First-principles data

Within r2SCAN on r2SCAN+rVV10 geometries, a surface O atom (bonded to 2 H and 2 Al; donating 3 H bonds to O, donating an H bond to S; level with the adsorbate-free surface's top heavy atom) beside reacted MeSO3H (split into CH3O3S (with no bond to the surface) and H (on O)) on hydroxylated α-Al2O3(0001), with 15.3 bridging OH per nm² (coverage 0.73 per nm²) (remark: other products may be lower) is found to have a ground-state Bader charge of O of -1.49 e and an O Bader charge (core-hole state, incl. hole charge) of -0.95 e.